{"compound": "SiMe(NMe2)3 adsorbed on bare Cu(111)", "system": "undissociated, 1.14 molecules/nm²", "method": "r2SCAN+rVV10", "shortest adsorbate–surface N–Cu distance [Å]": 2.33, "largest Δr(Si–N) upon adsorption [Å]": 0.062, "largest Δr(C–N) upon adsorption [Å]": 0.034, "largest Δr(C–H) upon adsorption [Å]": -0.016}